Simulation summary

HSE06 gives ScIn<sub>3</sub>S<sub>6</sub> (P2<sub>1</sub>/m, no. 11) an a-axis length of 10.61 Å, a lattice parameter b of 3.797 Å, a unit-cell edge length c of 11.11 Å, a D<sub>calc</sub> of 4.630 g/cc, an average nearest-neighbor distance ⟨d<sub>NN</sub>⟩ of 2.562 Å and a β (conventional cell) of 111.3 deg.

r2SCAN gives iodine substituting for selenium (I<sub>Se</sub>) (7-fold site) in Rb<sub>2</sub>SrSn<sub>2</sub>Se<sub>4</sub> (C2/m, no. 12) (1 in 12) a calculated widest gap in the density of states around E<sub>F</sub> of 0.567 eV and a calculated E<sub>gap</sub> (HOMO-LUMO) of 0.567 eV.

PBEsol gives a (10-10)-oriented slab of Y<sub>3</sub>PSe<sub>2</sub> (about 14 Å thick ({211} on the underlying cubic axes), with La for the outermost Y) a work function of 2.76 eV.

rev-vdW-DF2 gives an isolated sheet of WMo<sub>2</sub>SnS<sub>8</sub> (Pm, no. 6) (1 layer) a calculated band gap E<sub>g</sub> of 0.00 eV.

HSE06+D3 predicts that an isolated sheet of NbS<sub>2</sub>F<sub>2</sub> (P-1, no. 2) (1 layer) has an average nearest-neighbor distance ⟨d<sub>NN</sub>⟩ of 2.065 Å, a distance between the outermost atomic planes of 4.035 Å, an a-axis length of 5.340 Å and a lattice parameter b of 10.35 Å.

r2SCAN gives a neutral aluminum vacancy (V<sub>Al</sub>) (site 2 of 2) in dhcp Al (P6<sub>3</sub>/mmc, no. 194) (36-atom cell) (remark: doubtful) a D(E) averaged from about 0.4 eV below to about 0.4 eV above E<sub>F</sub> of 0.350 states/eV per atom.

AM05 predicts that a neutral ruthenium antisite on the copper site (Ru<sub>Cu</sub>) (site 3 of 3) in RuCu<sub>3</sub>Zn<sub>4</sub> (P4/mmm, no. 123) (32-atom cell) has a D(E) averaged from about 0.4 eV below to about 0.4 eV above E<sub>F</sub> of 0.392 states/eV per atom.

WC gives the Au<sub>2</sub>AgIn<sub>2</sub> (010) surface (Pmmn, no. 59) (9.3 Å film) a work function of 4.22 eV.

optB88-vdW gives Cd<sub>5</sub>HgSe<sub>4</sub>Te<sub>2</sub> (Cm, no. 8) a calculated E<sub>gap</sub> (HOMO-LUMO) of 0.035 eV.

HISS gives an I dopant on a Te site (site 1 of 4) in hexagonal Mo2 Te8 Ti1 W1 (P-6m2) (1 in 24) a D(E) averaged from about 0.4 eV below to about 0.4 eV above E<sub>F</sub> of 0.208 states/eV per atom.

optB88-vdW gives C15 ZrCo<sub>2</sub> a D(E) averaged from about 0.4 eV below to about 0.4 eV above E<sub>F</sub> of 1.261 states/eV per atom.

HSE06 predicts that the LaPtPdIn (11-20) surface (R3m, no. 160) (6.9 Å film) has a D(E) averaged from about 0.2 eV below to about 0.2 eV above E<sub>F</sub> of 0.515 states/eV per atom.